Task: estimate the DFT (r2SCAN) result for Ga on Si's site near the interface of SiO2 on the polar faces of Al0.25Ga0.75N (5.8 Å into the amorphous SiO2 from interface 2, the N face, (000-1), of Al0.25Ga0.75N against SiO2, at a site bonded to 4 O) (remark: one site in one model; a metastable level in HSE06; includes a wider rearrangement of the stack; involves a charge at which the stack's own anions bond to each other; not converged with the cell's size; the same calculation in HSE06 missed its lab check).
Answer: Fermi level position above the Al0.25Ga0.75N VBM where the stable charge state changes between +2 and 0 0.00 eV

Q: What does hybrid DFT (HSE06) give for V_Ga near the interface of Si3N4 on polar Al0.25Ga0.75N surfaces (interface 1: metal-face Al0.25Ga0.75N(0001)/Si3N4, 3.2 Å into Al0.25Ga0.75N) (remark: one site in one model; a metastable level; the defect moves or rebonds away from this site; includes a wider rearrangement of the stack; this method missed its lab check)?
A: The Fermi level position above the Al0.25Ga0.75N VBM where the stable charge state changes between +3 and +2 is 1.14 eV.

Task: estimate the DFT (r2SCAN) result for an interfacial N dangling bond backed by three Ga, with F added, in Al2O3/Al0.25Ga0.75N(0001) (depth 1.2 Å in the Al0.25Ga0.75N, N-polar (000-1) face against Al2O3, interface 2) (remark: one site in one model; a lower structure may be missing; the passivant doesn't stay bonded at the defect; the defect moves or rebonds away from this site; its depth differs with its charge; the same calculation in HSE06 missed its lab check).
Answer: Fermi level position above the Al0.25Ga0.75N VBM where the stable charge state changes between 0 and -1 0.49 eV and Fermi level position above the Al0.25Ga0.75N VBM where the stable charge state changes between -1 and -2 1.41 eV